Computed values

[r2SCAN with HSE06 band edges] zircon-type yttrium arsenate (space group I41/amd, No. 141), As on the Y site (As(Y)), in the growth that favours it most (remark: further charges may be stable): ΔHf (EF = E_VBM + Eg/2) = 1.50 eV